Zn4InAlO7 (P63/mmc): calculated and measured properties

Lattice constant c
- experiment: 32.72 Å ((1,4)-type)
- calculated, PBE: 33.2 Å
- calculated, r2SCAN: 32.82 Å

Lattice constant a
- experiment: 3.277 Å ((1,4)-type)
- calculated, r2SCAN: 3.25 Å
- calculated, PBE: 3.288 Å